DFT results

According to PBEsol, Ti2SeS (P-3m1) has a formation energy per atom of -1.4 eV atom⁻¹.
According to SevenNet-0 (machine-learned potential), LiAgF2 (Pmma) (remark: doubtful: it relaxed to a cell whose proportions differ from the given one's by over 8%) has a formation energy per atom of -1.8 eV atom⁻¹.
According to AM05, rhombohedral Pb2ZnFeO6 (R3) (remark: doubtful: it includes the strain energy of another functional's geometry) has a formation energy per atom of -1.1 eV atom⁻¹.
According to PET-OMat-S (machine-learned potential), monoclinic Cd2Ca3As4 (C2/m) has a formation energy per atom of -0.8 eV atom⁻¹.
According to r²SCAN+D3(BJ), monoclinic C7H7NO2Te4 (P2_1/c) has a formation energy per atom of 0.0 eV atom⁻¹.
According to HSE06, monoclinic Tl4SrBaS4 (P2/m) (remark: doubtful: it includes the strain energy of another functional's geometry) has a formation energy per atom of -1.1 eV atom⁻¹.
At the r2SCAN level, trigonal In6N4PAs (P3m1) shows a formation energy per atom of 0.0 eV atom⁻¹.
According to PET-MAD-S 1.6 (machine-learned potential), monoclinic Pb2In8AsP3 (Pm) has a formation energy per atom of -0.1 eV atom⁻¹.